- gaseous V(SH)4: PBE0-D3(BJ) d(V-S), centre to ligand 2.211 Å, q(V) of the central atom, IAO 0.96 e, QTAIM atomic charge q(V) at the central atom 1.63 e